First-principles data

formula & space group & theory & no(589 nm) & refractive index along the c axis at 589 nm \\
\hline
rhombohedral Rb2PbHgCl6 & R-3, no. 148 & r²SCAN+rVV10 shifted to the HSE06 gap & 2.02 & 1.97 \\